[DFT-r2SCAN] orthorhombic Cu11CrPd4 in Ama2, far configuration: closest separation of the Cr atom pair = 4.537 Å